r2SCAN predicts that La$_2$MgPt$_3$Si$_4$ (P$\bar{4}$m2, No. 115) has a mean Bader basin volume (La) of 20.7 Å³, a mean Bader basin volume (Mg) of 5.8 Å³, a mean Bader basin volume (Pt) of 25.2 Å³ and a mean Bader basin volume (Si) of 16.3 Å³.
r2SCAN+rVV10 predicts that AgCu$_2$AsTe$_4$ (I$\bar{4}$2m, No. 121) has a volume of 28 Å³/atom.
r2SCAN predicts that Pb$_2$CmSbO$_6$ (C2/c, No. 15) has an electrons per atom (filled shells, Cm 5f) of 7.1, a band centre from the valence band top (filled shells, Cm 5f) of -0.87 eV, an electrons per atom (filled shells, Sb 5s) of 0.7, a band centre from the valence band top (filled shells, Sb 5s) of -8.19 eV, an electrons per atom (filled shells, Sb 5p) of 1.1 and a band centre from the valence band top (filled shells, Sb 5p) of -4.92 eV.
r2SCAN gives Ba$_2$ZnTcO$_6$ (Fm$\bar{3}$m, No. 225) a nearest neighbours (Tc–O) of 1.92 Å, a nearest neighbours (Zn–O) of 2.12 Å and a nearest neighbours (Ba–O) of 2.86 Å.
r2SCAN predicts that RhPt$_5$Cu$_2$ (Pbam, No. 55) has a nearest neighbours (Pt–Cu) of 2.70 Å, a nearest neighbours (Rh–Pt) of 2.70 Å and a nearest neighbours (Pt–Pt) of 2.71 Å.
r2SCAN+rVV10 predicts that C7H9Br4NTi (Aea2) has a density of 2.53 g/cm³.
r2SCAN predicts that AuZnGa (F$\bar{4}$3m, No. 216) has a plasma frequency of 8.75 eV, a rms Fermi velocity of 12.9 ×10⁵ m/s and a resistivity times mean free path of 8.49 ×10⁻¹⁶ Ω m².
r2SCAN predicts that RuRh$_6$Zn (P4/mmm, No. 123) has a reflectance (450 nm) of 74 %, a reflectance (550 nm) of 78 %, a reflectance (633 nm) of 80 % and a reflectance (650 nm) of 80 %.
r2SCAN gives NiPd2Sb6 (P-31m) a states at the Fermi level of 0.37 per eV per atom.
HSE06 predicts that RbLiThS$_3$ (Cmcm, No. 63) has a computed band gap of 3.8 eV.
r2SCAN predicts that Sc$_3$HfCu$_2$ (P4mm, No. 99) has a site moments (Hf) of 0.07 μB.
r2SCAN gives KNiUS$_3$ (Cmcm, No. 63) a formation energy of -1.5 eV/atom.
r2SCAN predicts that Gd$_3$ONSe$_2$ (C2/m, No. 12) has a distance to the next valence band of its spin of 0.00 eV.
r2SCAN+rVV10 gives Ag$_2$NiV$_2$Te$_6$ (P$\bar{1}$, No. 2) a mean Bader basin volume (Ag) of 25.4 Å³, a mean Bader basin volume (Ni) of 12.3 Å³, a mean Bader basin volume (V) of 12.0 Å³ and a mean Bader basin volume (Te) of 33.8 Å³.
r2SCAN gives CuGa$_4$ (Cmmm, No. 65) a quadrupole coupling size (Ga) of 14.8 MHz and a highest NQR line (Ga) of 7.63 MHz.
r2SCAN+rVV10 gives C16H12FeN8 (C2/c) a mean electron effective mass of 5.20 m_e.